Computed values

When RaCa<sub>2</sub>Sb<sub>2</sub> (space group #164) is calculated with PBEsol, the bulk modulus is 32 GPa. When YLuW<sub>2</sub>N<sub>6</sub> (space group #15) is calculated with SevenNet-l3i5 (machine-learned potential), the bulk modulus is 101 GPa. Experiment gives MgS (Fm-3m) a bulk modulus of 78.9 GPa. When magnesium sulphide (space group #36) is calculated with HSE06, the bulk modulus is 60 GPa. When Zn<sub>4</sub>P<sub>2</sub>BrCl (space group #82) is calculated with r2SCAN, the bulk modulus is 49 GPa. When Y3ScIn2N6 (space group Pmmm) is calculated with r2SCAN, the bulk modulus is 177 GPa. We ran PET-MAD-S 1.6 (machine-learned potential) on ZrTl<sub>2</sub>Ga (space group #69) and found that its bulk modulus is 72 GPa. We ran PBEsol on Ti<sub>5</sub>Ni<sub>3</sub> (space group #229) and found that its bulk modulus is 154 GPa. When SrLa<sub>4</sub>Se<sub>5</sub> (space group #139) is calculated with PET-OMat-S (machine-learned potential), the bulk modulus is 61 GPa. We ran MACE-MPA-0 (machine-learned potential) on Co4Pt6Ni2CuAu3 (space group P1) and found that its bulk modulus is 205 GPa. When AgZnAsO<sub>4</sub> (space group #82) is calculated with PBEsol, the bulk modulus is 48 GPa. When Mg4SeSTe2 (space group I-4, no. 82) is calculated with PBEsol, the bulk modulus is 44 GPa. We ran SevenNet-0 (machine-learned potential) on KNaTaNbO6 (space group Pmmm) and found that its bulk modulus is 181 GPa. When Ti2V4Co5Ir (space group Imm2) is calculated with PET-OMat-S (machine-learned potential), the bulk modulus is 181 GPa. When CsKMgSnS<sub>4</sub> (space group #23) is calculated with PBEsol, the bulk modulus is 25 GPa. We ran SevenNet-0+D3(BJ) (machine-learned potential) on Al<sub>2</sub>Se<sub>2</sub>S<sub>3</sub> (space group #12) and found that its bulk modulus is 27 GPa. When CsRbNbVN<sub>4</sub> (space group #216) is calculated with r2SCAN, the bulk modulus is 109 GPa. We ran PBEsol on CdZn<sub>4</sub>S<sub>2</sub>Se<sub>3</sub> (space group #160) and found that its bulk modulus is 66 GPa. We ran PBEsol on sodium cyanamide (space group #12) and found that its bulk modulus is 44 GPa. We ran MACE-MPA-0 (machine-learned potential) on Mn<sub>3</sub>Fe<sub>2</sub>Ge<sub>3</sub> (space group #193) and found that its bulk modulus is 103 GPa. When PdNiPtSi<sub>2</sub> (space group #26) is calculated with HSE06, the bulk modulus is 201 GPa. When Li<sub>2</sub>NbO<sub>3</sub> (space group #12) is calculated with SevenNet-0 (machine-learned potential), the bulk modulus is 84 GPa. When Cs2RbI3Br6 (space group C2/m) is calculated with PET-OMat-S (machine-learned potential), the bulk modulus is 7 GPa. When BaCuGa<sub>2</sub> (space group #63) is calculated with PBEsol, the bulk modulus is 53 GPa. When CsCa<sub>2</sub>O<sub>6</sub>I (space group #146) is calculated with PBEsol, the bulk modulus is 72 GPa.